First-principles data

hybrid DFT (HSE06) run on Rh-In compound RhIn2 (P4/mmm) finished: Debye temperature derived from elastic moduli = 283.2 K
DFT (PBEsol) run on Zn2AlBiO6 (R3) finished: atomic volume = 11 A^3/atom
revTPSS run on Ag2Li2SrP2 (R-3m) (remark: doubtful: it includes the strain energy of another functional's geometry) finished: formation energy per atom = -0.6 eV atom⁻¹
WC run on Na2AlGaTe4 (sodium aluminum gallium telluride) (I-42m) finished: electron effective mass m* = 0.23 m₀
PET-OMAD-S (machine-learned potential) run on Ag-Au-Al compound Ag3AuAl (Cm) finished: VRH shear modulus G = 19.17 GPa, Hill Young's modulus EH = 54.50 GPa, highest phonon frequency at q = 0 for the cell used in the calculation = 266.9 cm⁻¹, ΔE_mix vs. I4/m Au4Al and I4/m Ag4Al = -17.61 meV/atom, polycrystalline Poisson's ratio ν (Hill average) = 0.421, vL (polycrystal) = 3.562 km s⁻¹
PET-MAD-S 1.6 (machine-learned potential) run on CsRbKAt3 (C2/m) finished: vt (polycrystal) = 0.792 km s⁻¹, Debye temperature derived from elastic moduli = 68.83 K
hybrid DFT (HSE06) run on BaGeAs2O8 (C2/m), -0.5% (001) biaxial strain finished: calculated min. direct gap = 5.272 eV, strain energy Es = 0.431 meV/atom, avg. in-plane stress (+ = tension) = -0.975 GPa
DFT (PBEsol) run on InAl2Sb3 (indium aluminum antimonide) (I-4m2) finished: Debye temperature derived from elastic moduli = 245.8 K